{"compound": "rhombohedral GaAlAsSb", "space_group": "R3m, #160", "method": "LDA", "ΔEf [eV per atom]": -0.24}
{"compound": "chalcopyrite copper gallium telluride", "method": "PBEsol", "ΔEf [eV per atom]": -0.25, "experiment": "formation enthalpy -168.2 kJ/mol, or -0.4358 eV/atom"}